{"compound": "Na2Au2SnPbO4", "space_group": "C2", "method": "PBEsol", "compression modulus [GPa]": 44}
{"compound": "CsRbThBaS4", "space_group": "P2/m", "method": "PBEsol", "compression modulus [GPa]": 37}
{"compound": "CdRhNiSn", "space_group": "F-43m, no. 216", "method": "MACE-MPA-0 (machine-learned potential)", "compression modulus [GPa]": 126}
{"compound": "Ca2CuIn", "space_group": "P4/mmm, no. 123", "method": "PET-OMat-S (machine-learned potential)", "compression modulus [GPa]": 37}
{"compound": "CsTaF6", "space_group": "Fm-3m, no. 225", "method": "PET-MAD-S 1.6 (machine-learned potential)", "compression modulus [GPa]": 14}
{"compound": "Sn3S5Se", "space_group": "P31m, no. 157", "method": "HSE06+D3(BJ)", "compression modulus [GPa]": 42}
{"compound": "CuSiS3", "space_group": "Pmma", "method": "r²SCAN+D3(BJ)", "compression modulus [GPa]": 34}
{"compound": "Ti2Pt", "space_group": "I4/mmm, no. 139", "method": "EAM (force field)", "compression modulus [GPa]": 148}
{"compound": "CoCu4In", "space_group": "F-43m, no. 216", "method": "r2SCAN", "remark": "not the ground state; doubtful", "compression modulus [GPa]": 132}
{"compound": "NbPt6Ga", "space_group": "P4/mmm, no. 123", "method": "PBEsol", "compression modulus [GPa]": 258}
{"compound": "NbGa", "space_group": "Cmcm, no. 63", "method": "PET-OMat-S (machine-learned potential)", "compression modulus [GPa]": 147}
{"compound": "TaAu5", "space_group": "Cmmm, no. 65", "method": "PBEsol", "compression modulus [GPa]": 185}